First-principles data

[PBE+rVV10L] gamma-CuTi-type AgTi (remark: doubtful): Fermi-surface average of vF = 2.609 10⁵ m/s
[MACE-MPA-0 (machine-learned potential)] Be (No. 194), P = 2.5 GPa: lowest zone-centre optic mode frequency (negative when imaginary) = 487.1 cm-1